Within r2SCAN+rVV10, Pm-3m ScPt(110) on top of Pmc21 AlInN2(100) [wurtzite (11-20)] (remark: this method failed a lab check: work of separation) is found to have a work of separation of 3.52 J m⁻². Within r2SCAN+rVV10, Fm-3m BaTe(100) on top of Fm-3m SrO(100), coincidence cell 2 is found to have a work of separation of 0.387 J m⁻², a shortest distance across the interface of 2.59 Å and an interface dipole of 0.695 eV. Within r2SCAN+rVV10, F-43m BeSe(100) on Cmc21 HfGeTe4(010) is found to have a work of separation of 0.222 J m⁻², a shortest distance across the interface of 2.55 Å and an interface dipole of 0.753 eV. Within r2SCAN+rVV10, I4/mmm In(110) on top of C2/m Nb2Se(100), coincidence cell 4 is found to have a work of separation of 1.37 J m⁻², a shortest distance across the interface of 2.90 Å and an interfacial contact potential of 0.0350 eV. Within r2SCAN+rVV10, I41/amd Sn(101) on P63/mmc K3As(0001), fit 2 (remark: this method failed a lab check: work of separation) is found to have a work of separation of 0.856 J m⁻². monolayer WS2 on ZrN(100) was studied in r2SCAN+rVV10, where its work per unit area to rigidly separate the interface equals 1.03 J m⁻², its interface distance d equals 2.90 Å, its contact work function equals 2.19 eV and its VL shift on addition of the two-dimensional layer equals 1.90 eV. Within r2SCAN, CdCo on top of amorphous ZrO2 (remark: a learned potential made the glass) is found to have a work function of the metal surface exposed by separating the interface of 3.87 eV and an unrelaxed Wad of 0.483 J m⁻². Fm-3m Ni(100) deposited on I-42m Cu2CdGeSe4(001) was studied in r2SCAN+rVV10 with HSE06 band edges (remark: this method failed a lab check: a barrier's change between two metals on one substrate), where its ΦBn equals 0.350 eV and its ΦBp equals 0.478 eV. Within r2SCAN+rVV10, I4mm BaSrTi2O6(100) [perovskite (110)] on I-42d CuGaSe2(110) is found to have a work of separation of 0.571 J m⁻², a shortest distance across the interface of 1.88 Å and an interface dipole of -1.33 eV. Within r2SCAN+rVV10, Fm-3m HfN(100) on top of P-4m2 AlGaAs2(112) [zincblende (110)] (remark: this method failed a lab check: work of separation) is found to have a work of separation of 1.59 J m⁻². Within r2SCAN+rVV10, Fm-3m CaF2(110) on Fm-3m LiI(100) is found to have a work of separation of 0.553 J m⁻², a shortest distance across the interface of 1.83 Å and an interface dipole of -1.66 eV. Within r2SCAN+rVV10, Fd-3m Si(110) on top of I-42d CuInS2(110) is found to have a work of separation of 2.12 J m⁻², a shortest distance across the interface of 2.23 Å and an interface dipole of 0.226 eV. Pnnm FeAs2(101) on top of I4/mmm Ba2SnO4(001) was studied in r2SCAN+rVV10, where its work of separation equals 0.705 J m⁻², its shortest distance across the interface equals 2.07 Å and its interface dipole equals 3.18 eV. P-3m1 La2O3(0001) on top of C2/c LaNbO4(22-1) was studied in r2SCAN+rVV10, where its work of separation equals 1.65 J m⁻², its shortest distance across the interface equals 2.16 Å and its interface dipole equals -0.771 eV. GaCoGe2 in Cmcm was studied in r2SCAN+rVV10, where its adhesion energy per unit area on α-Al2O3(0001) calculated with r2SCAN+rVV10 equals 0.84 J m⁻², its interfacial energy γ_int on a sapphire(0001) substrate calculated with r2SCAN+rVV10 equals 2.14 J m⁻² and its W_adh/(2γ_film) on a sapphire(0001) substrate calculated with r²SCAN+rVV10 equals 0.49. Within r2SCAN+rVV10, ZnMg2S3 in Cmc21 is found to have a bulk elastic modulus of 67 GPa. R-3m RbDyS2(10-14) on top of P63/mmc WSe2(0001) was studied in r2SCAN+rVV10, where its work of separation equals 0.328 J m⁻², its shortest distance across the interface equals 3.49 Å and its interface dipole equals -0.299 eV. I41/amd Sn(110) on top of I4/mcm W2B(211) was studied in r2SCAN+rVV10, where its work of separation equals 2.73 J m⁻², its shortest distance across the interface equals 2.39 Å and its interfacial contact potential equals -0.314 eV. Within r2SCAN+rVV10 with HSE06 band edges, Mo0.5W0.5Se2 on MoSe2 is found to have a conduction-band edge of Mo0.5W0.5Se2 above that of MoSe2 of 0.157 eV. Fm-3m KH(100) on Pm-3m BaSnO3(110), fit 2 was studied in r2SCAN+rVV10 with HSE06 band edges, where its valence-band edge of KH above that of BaSnO3 equals 1.83 eV and its conduction-band edge of KH above that of BaSnO3 equals 3.75 eV. P63mc MoN(10-10) on top of I4/mmm Ba2SnO4(001) was studied in r2SCAN+rVV10 (remark: this method failed a lab check: work of separation), where its work of separation equals 0.832 J m⁻². Within r2SCAN+rVV10 with HSE06 band edges, P6422 TaSi2(10-10) deposited on I-42d CuGaSe2(110) (remark: this method failed a lab check: a barrier's change between two metals on one substrate) is found to have a ΦBn of 0.529 eV and a ΦBp of 0.834 eV. Within r2SCAN+rVV10 with HSE06 band edges, Fm-3m Ag(100) deposited on Cmcm BaZnOS(010) (remark: this method failed a lab check: a barrier's change between two metals on one substrate) is found to have a ΦBn of 0.716 eV and a ΦBp of 2.66 eV. Within HSE06 with spin–orbit coupling, the In0.3125Ga0.6875As0.375P0.625/GaAs heterojunction, strained to In0.125Al0.875As (001) is found to have a conduction-band edge of GaAs above that of In0.3125Ga0.6875As0.375P0.625 of -0.0843 eV, a valence-band edge of In0.3125Ga0.6875As0.375P0.625 above that of GaAs of -0.241 eV, a computed bandgap of In0.3125Ga0.6875As0.375P0.625 of 1.46 eV and a computed bandgap of GaAs of 1.14 eV. Within r2SCAN+rVV10 with HSE06 band edges, Fm-3m LaS(100) deposited on I4/mmm Ca4Bi2O(001) (remark: this method failed a lab check: a barrier's change between two metals on one substrate) is found to have a ΦBn of 0.130 eV and a ΦBp of 0.793 eV. Pa-3 SrN2O6(100) on top of Fm-3m KF(100) was studied in r2SCAN+rVV10, where its work of separation equals 0.176 J m⁻², its shortest distance across the interface equals 3.01 Å and its interface dipole equals 0.0820 eV. Within r2SCAN, Pt3Ru on top of amorphous ZrO2 (remark: a learned potential made the glass) is found to have a work function of the metal surface exposed by separating the interface of 5.17 eV and an unrelaxed Wad of 1.72 J m⁻². Within r2SCAN+rVV10 with HSE06 band edges, P63/mmc Ta4AlC3(0001) deposited on R-3c AlF3(0001) (remark: this method failed a lab check: a barrier's change between two metals on one substrate) is found to have a ΦBn of 2.77 eV and a ΦBp of 7.98 eV. the TiN(001)–LaOBr(001) (matlockite type) interface was studied in r2SCAN+rVV10 with HSE06 band edges, where its ΦBn equals 0.434 eV. Ba3Zr on top of amorphous HfO2 was studied in r2SCAN (remark: a learned potential made the glass; this method failed a lab check: effective work function on HfO₂), where its Φm,eff equals 3.26 eV. Within r2SCAN, CaMg5Zn2 in Immm is found to have a computed bandgap of 0.00 eV. R-3m Bi2Te3(0001) on top of Pnnm RuSb2(010) was studied in r2SCAN+rVV10, where its work of separation equals 0.301 J m⁻², its shortest distance across the interface equals 3.10 Å and its interface dipole equals -0.230 eV.